Calculated properties

formula, system, method, remark, IR intensity per cell from the dynamic dipole normal to the surface [km/mol]
"hydroxylated α-cristobalite SiO2(101) (single silanols, 4.9 OH/nm²)", "band of the Si-O stretch of OH bonded to Si (the lower in wavenumber of 2 such; one mode per cell) at the reacting site before the step O-Hf(C5H5)(NMe2)2* → O-HfH(C5H5)(NMe2)* + MeN=CH2 (earlier: HfCp(NMe2)3 binds at O-H and loses NMe2 as HNMe2), 1.6 nm² cell", DFT-PBEsol, not checked against measurements, 33